{"compound": "SiO2 glass of ordinary density modelled by the bond-switching method", "system": "one N2 molecule, lowest-energy solute site in one amorphous cell, centred 3.06 Å from the nearest atom of the solute-free host, minimum solute–host separation r(N–O) = 2.94 Å", "method": "r2SCAN on r2SCAN+rVV10 geometries", "remark": "not checked against measurements; the glass is a bond-switching model", "solution energy E_sol (gas-phase reference, negative = bound) [eV]": -0.03}
{"compound": "copper dialuminide", "space_group": "I4/mcm", "system": "V_Al–Br complex, Br coordinated by 6 Al and 4 Cu, vacancy formation energy included, Br from HBr releasing H2, removed Al referenced to elemental Al", "method": "DFT (r2SCAN)", "remark": "not checked against measurements", "E_sol (no ZPE) [eV]": 2.42, "ZPE-corrected solution energy [eV]": 2.41}
{"compound": "an extra Bi atom in organosilicate glass (SiCOH) with two methyl groups to three Si", "system": "charge 0, mean over cells' lowest sites", "method": "DFT (r2SCAN)", "remark": "not checked against measurements; the glass is a bond-switching model", "E_sol (ref. bulk Bi) [eV]": 2.29, "formation energy with μ_Bi set to the energy of an isolated Bi atom [eV]": 0.01}
{"compound": "an extra Co atom in porous organosilicate glass (SiCOH) with two methyl groups to three Si", "system": "charge -1, Fermi level at mid-gap, mean over cells' lowest sites", "method": "PBEsol on r2SCAN geometries", "remark": "not checked against measurements; the glass is a bond-switching model", "E_sol (ref. bulk Co) [eV]": 6.05, "formation energy with μ_Co set to the energy of an isolated Co atom [eV]": 0.23}
{"compound": "hafnium(III) nitride", "space_group": "Fm-3m", "system": "V_Hf–O complex, O coordinated by 3 Hf and 4 N, vacancy formation energy included, O from H2O releasing H2, removed Hf referenced to elemental Hf", "method": "RPBE on rescaled r2SCAN geometries", "remark": "not checked against measurements; a site further from the vacancy may bind it more", "E_sol (no ZPE) [eV]": 3.12, "solution energy including r2SCAN zero-point energy [eV]": 2.94}
{"compound": "organosilicate glass (SiCOH) with two methyl groups to three Si (modelled as Si27C18O45H54)", "system": "one He atom, at one cell's lowest site, centred 2.76 Å from the nearest atom of the undisturbed glass, closest contact He to H 2.78 Å", "method": "r2SCAN+rVV10", "remark": "not checked against measurements; the glass is a bond-switching model", "solution energy E_sol (gas-phase reference, negative = bound) [eV]": -0.02, "ZPE correction to E_sol [eV]": 0.01}
{"compound": "single Cu atom inserted into an amorphous SiN:H network with 20 at.% H", "system": "q = -1, EF = Eg/2 above the VBM, average of the lowest-energy sites of all cells", "method": "r2SCAN+rVV10 on r2SCAN geometries", "remark": "not checked against measurements; the glass is a bond-switching model; the guest binds to a flaw of the glass in some cells", "E_sol (ref. bulk Cu) [eV]": 1.65, "formation energy with μ_Cu set to the energy of an isolated Cu atom [eV]": -2.48}
{"compound": "TaC", "space_group": "Fm-3m, #225", "system": "Mn on the C site", "method": "PBEsol on r2SCAN geometries", "remark": "not checked against measurements", "dissolution energy of Mn with bulk Mn and diamond as reference states [eV]": 4.86}
{"compound": "excess Co atom in a SiC:H dielectric with 42% H", "system": "net charge 0, mean of per-cell minimum-energy sites", "method": "DD-PBE0 on r2SCAN geometries", "remark": "not checked against measurements; the glass is a bond-switching model; the glass settled further in some cells", "formation energy with μ_Co set to the energy of an isolated Co atom [eV]": -1.88}
{"compound": "an extra Ru atom in silicon-rich hydrogenated amorphous silicon nitride (SiN:H) with 13% H", "system": "charge +4, Fermi level at mid-gap, mean over cells' lowest sites", "method": "r2SCAN+rVV10 on r2SCAN geometries", "remark": "not checked against measurements; the glass is a bond-switching model", "E_sol (ref. bulk Ru) [eV]": 6.51, "formation energy with μ_Ru set to the energy of an isolated Ru atom [eV]": -0.16}
{"compound": "Si36N22C28H54 model of a-SiCN:H at 39 at% H", "system": "one Xe atom, lowest-energy solute site in one amorphous cell, centred 2.96 Å from the nearest atom of the solute-free host, minimum solute–host separation r(Xe–H) = 3.05 Å", "method": "r2SCAN+rVV10", "remark": "not checked against measurements; the glass is a bond-switching model", "solution energy E_sol (gas-phase reference, negative = bound) [eV]": -0.39, "ZPE correction to E_sol [eV]": 0.01}
{"compound": "Si28B6P4O75 model of BPSG with three B and two P for every 14 Si", "system": "one Ar atom, lowest-energy solute site in one amorphous cell, centred 3.11 Å from the nearest atom of the solute-free host, minimum solute–host separation r(Ar–O) = 3.14 Å", "method": "r2SCAN+rVV10", "remark": "not checked against measurements; the glass is a bond-switching model", "solution energy E_sol (gas-phase reference, negative = bound) [eV]": -0.26, "ZPE correction to E_sol [eV]": 0.02}